DFT results

Q: What does rev-vdW-DF2 give for Ga2CoTaZr5 [Ama2, No. 40] (far pair)?
A: The near-Fermi-level density of states (DOS, window half-width ≈ 0.4 eV) is 1.042 states/eV per atom.

Task: estimate the GGA-PBEsol result for La2PSe [C2/c, No. 15].
Answer: near-Fermi-level density of states (DOS, window half-width ≈ 0.4 eV) 0.401 states/eV per atom

Q: What does GGA-PBEsol give for the Ti_Al^× defect (site 4 of 6) in Al12W2NbTi [Pmmm, No. 47] (32-atom cell)?
A: The near-Fermi-level density of states (DOS, window half-width ≈ 0.4 eV) is 0.394 states/eV per atom.

Q: What does optPBE-vdW give for Ge substituting for Al in Rh3Al [I4/mmm] (1 in 8)?
A: The near-Fermi-level density of states (DOS, window half-width ≈ 0.4 eV) is 0.897 states/eV per atom.

Task: estimate the GGA-PBEsol result for Hf8B5C3 [I4/mmm, No. 139].
Answer: near-Fermi-level density of states (DOS, window half-width ≈ 0.4 eV) 0.395 states/eV per atom

Q: What does LDA give for Au substituting for Pd (next to 2 Mg and 10 Pd) in MgPd5 [R32] (1 in 20)?
A: The near-Fermi-level density of states (DOS, window half-width ≈ 0.4 eV) is 1.222 states/eV per atom.

Task: estimate the HSEsol result for the Pd_Ta defect in B1 TaC (1 in 16).
Answer: near-Fermi-level density of states (DOS, window half-width ≈ 0.4 eV) 0.294 states/eV per atom

Q: What does HSE give for the v_Rh^× defect in Ga3NiRh2 [P4/mmm, No. 123] (24-atom cell)?
A: The near-Fermi-level density of states (DOS, window half-width ≈ 0.4 eV) is 0.306 states/eV per atom.